Calculated properties

Within binary-encounter-Bethe (BEB) theory on Hartree-Fock orbitals with an ωB97M-V threshold, gaseous GaOCl (name: chlorooxogallium) (remark: not checked against measurements) is found to have an electron-impact TICS at 12 eV of 0.302 Å², an electron-impact TICS at 15 eV of 1.02 Å², an electron-impact TICS at 20 eV of 2.70 Å², an electron-impact TICS at 30 eV of 4.93 Å², an electron-impact TICS at 50 eV of 6.85 Å² and an electron-impact TICS at 70 eV of 7.37 Å².
Within harmonic transition-state theory on r²SCAN+rVV10//rev-vdW-DF2, the reaction WH2Cp2* + O* → WH2(cyclo[CCHCHCHCH])(Cp)* + OH* on W(110) (remark: the same calculation in rev-vdW-DF2 missed its lab check on barriers; the barrier may be far too high, as the path may not begin at the reactant's lowest pose) is found to have a log₁₀(k1/s⁻¹), forward step, per site with θ = 1 for each adsorbed reactant, T = 200 °C of -5.5, a log₁₀(k1/s⁻¹), forward step, per site with θ = 1 for each adsorbed reactant, T = 300 °C of -2.2, a log₁₀(k1/s⁻¹), forward step, per site with θ = 1 for each adsorbed reactant, T = 400 °C of 0.1 and a log10 kb (s⁻¹ per site, unit coverages) at 300 °C of 2.1.
One HF molecule in hydrogenated amorphous silicon carbonitride (SiCN:H) with 39% H (modelled as Si36N22C28H54) (at one cell's lowest site, centred 1.89 Å from the nearest atom of the undisturbed glass, closest contact H to N 1.34 Å) was studied in r²SCAN on r²SCAN+rVV10 geometries (remark: not checked against measurements; the glass is a bond-switching model; for the intact gas, which may also react with the glass), where its solution energy (relative to the free gas, negative if bound) equals -0.59 eV.
Within DFT-r2SCAN, an In atom (bonded to 5 O at 2.02 to 2.25 Å) in amorphous 3:1:2 indium-gallium-zinc oxide (sample 4, generated by quenching, no defect introduced) (remark: such values missed their lab check, which had only other elements; a learned potential made the glass) is found to have a ¹¹⁵In nuclear quadrupole coupling constant (C_Q) of -209 MHz and an EFG tensor asymmetry of 0.34.